| Formula | Space group | Functional | Bulk modulus [GPa] |
|---|---|---|---|
| SnPd$_7$P$_2$Te$_2$ | I4/mmm | PBEsol | 129 |